Y2Th5O13 (P1), compare: mixture
functional: PBE against the same mixture
PBE decomposition energy Ed (compound minus competing-phase mixture): 54 meV/atom

NaPbF₃ (No. 161), compare: mixture
functional: PBE against the same mixture
PBE decomposition energy Ed (compound minus competing-phase mixture): -1 meV/atom

TlLuSe₂ (No. 166), compare: mixture
functional: PBE against the same mixture
PBE decomposition energy Ed (compound minus competing-phase mixture): -60 meV/atom

ThSnOS₂ (No. 129), compare: mixture
functional: PBE against the same mixture
PBE decomposition energy Ed (compound minus competing-phase mixture): 40 meV/atom